hybrid DFT (HSE06) predicts that interstitial H in amorphous In-Hf-Zn-O with an In:Hf:Zn atomic ratio of 3:1:2 (Δμ = 0 relative to ½H2, EF = CBM, sample 3 with 145 atoms) (remark: a learned potential made the glass; not checked against measurements; includes a lasting rearrangement of the glass) has a formation energy at the most stable site (charge -1, as a hydroxyl beside two trapped electrons) of -0.24 eV.